As solute at the Σ5(310)[001] STGB in fcc Cu (one solute atom per 0.81 nm²) was studied in RPBE (remark: the same calculation in r2SCAN missed its lab check), where its segregation energy from a substitutional site in bulk Cu (negative if bound) (most stable site) equals -0.52 eV.
layer of P adatoms on the Al-terminated (100) surface of NiAl (1.0 nm² cell) was studied in rev-vdW-DF2, where its work function (10.0 per nm²) equals 5.35 eV, its mean Bader charge per adsorbate (10.0 per nm²) equals -0.76 e, its work function (12.1 per nm²) equals 5.29 eV, its mean Bader charge per adsorbate (12.1 per nm²) equals -0.62 e, its work function (13.1 per nm²) equals 5.28 eV and its mean Bader charge per adsorbate (13.1 per nm²) equals -0.67 e.
An O atom (bonded to 4 In; 3.97 Å from the defect) at interstitial H (charge -1; as H on metal; nearest metals In at 1.8 Å, In at 2.6 Å, In at 2.9 Å, In at 3.0 Å and In at 3.1 Å) in amorphous InGaZnO_x (In/Ga/Zn molar ratio 10/1/1) was studied in LAK on r²SCAN geometries (remark: such values missed their lab check; a learned potential made the glass; the structure isn't a minimum in HSE06; usually not the lowest form at this charge), where its quadrupole coupling C_Q of ¹⁷O equals -1.46 MHz.
An O atom (bonded to 4 Zn; 3.93 Å from the defect) at interstitial H (charge -1; as a hydroxyl; nearest metals Zn at 2.4 Å, Zn at 2.4 Å, Zn at 2.4 Å, Zn at 2.6 Å and Zn at 2.7 Å) in amorphous In-Zn-O with In:Zn = 1:5 was studied in r2SCAN meta-GGA (remark: such values missed their lab check; a learned potential made the glass; metals trap two of the electrons, and in HSE06 such forms are almost never as stable as charge +1; includes a lasting rearrangement of the glass; the sign means little, as η is near 1), where its quadrupole coupling C_Q of ¹⁷O equals -1.48 MHz and its field-gradient asymmetry η equals 0.97.